Compound & Space group & Case & Functional & Remark & Result \\
\hline
C6H6IP & P21/m & - & rVV10 & - & lowest zone-center optical phonon frequency (negative if imaginary) 10.50 cm-1 \\
trigonal AlSrGeH & P3m1 & +2% biaxial strain in the (10-10) plane & rev-vdW-DF2 & - & lowest zone-center optical phonon frequency (negative if imaginary) 112.9 cm-1 \\
tetragonal Sn2In4FeSc2 & I4/mmm & - & DFT-r2SCAN & - & lowest zone-center optical phonon frequency (negative if imaginary) 46.28 cm-1 \\
Sc5PdGe4 & P4/mmm & - & PET-OMat-S (machine-learned potential) & - & lowest zone-center optical phonon frequency (negative if imaginary) 27.67 cm-1 \\
monoclinic AlInCu4 & C2/m & - & DFT-PBEsol & - & lowest zone-center optical phonon frequency (negative if imaginary) 73.90 cm-1 \\
tetragonal PdMoNb6 & I4/mmm & - & MACE-MPA-0 (machine-learned potential) & - & lowest zone-center optical phonon frequency (negative if imaginary) 109.8 cm-1 \\
tetragonal In5Ti4Zn & P4/mmm & - & DFT-PBEsol & - & lowest zone-center optical phonon frequency (negative if imaginary) -39.48 cm-1 \\
rutile MgF2 & P42/mnm & -3% biaxial strain in the (001) plane & DFT-PBEsol & - & lowest zone-center optical phonon frequency (negative if imaginary) 51.96 cm-1 \\
monoclinic HgAu2SiS3Se & Cm & - & MACE-MPA-0 (machine-learned potential) & doubtful: it relaxed to a cell whose proportions differ from the given one's by over 8% & lowest zone-center optical phonon frequency (negative if imaginary) 20.36 cm-1 \\
SrGeCl6 & Fm-3m & - & PBEsol+D3(BJ)-ATM & - & lowest zone-center optical phonon frequency (negative if imaginary) -57.79 cm-1; mean high-frequency relative permittivity 2.850; orientationally averaged refractive index in the long-wavelength limit 1.688; n_e − n_o 0.000 \\
orthorhombic Zr2WHfSi4 & Pmm2 & - & DFT-r2SCAN & - & lowest zone-center optical phonon frequency (negative if imaginary) 26.61 cm-1 \\
cubic CdUSr2O6 & Fm-3m & - & DFT-PBEsol & - & lowest zone-center optical phonon frequency (negative if imaginary) -206.2 cm-1; mean high-frequency relative permittivity 4.539; orientationally averaged refractive index in the long-wavelength limit 2.130; n_e − n_o 0.000 \\
naphthalene (C10H8) & - & at 1 GPa & r2SCAN+D3(BJ) & - & lowest zone-center optical phonon frequency (negative if imaginary) 72.98 cm-1 \\
tetragonal AlZnCo4Ti2 & P4/mmm & - & MACE-MPA-0 (machine-learned potential) & - & lowest zone-center optical phonon frequency (negative if imaginary) 163.2 cm-1 \\
Ti2Sn3S6Se4 & P3m1 & - & PET-OMat-S+D3(BJ) (machine-learned potential) & - & lowest zone-center optical phonon frequency (negative if imaginary) 15.73 cm-1 \\
hexagonal InCoFe & P63/mmc & - & MACE-MPA-0 (machine-learned potential) & - & lowest zone-center optical phonon frequency (negative if imaginary) -105.3 cm-1 \\